isolated Mo(ads) on biaxially strained Ir(111) (ε = −3%, compressive) was studied in r2SCAN+rVV10, where its d_min(adatom–Ir) at the saddle point of the lowest-energy hopping path equals 2.29 Å, its vertical distance above the clean surface's outermost atom at the saddle of the minimum-barrier hop equals 1.88 Å, its Bader charge at the transition state for the most favourable hop equals 0.81 e and its Hirshfeld spin moment (absolute value) of the diffusing adatom at the top of the lowest hopping barrier equals 0.00 μB.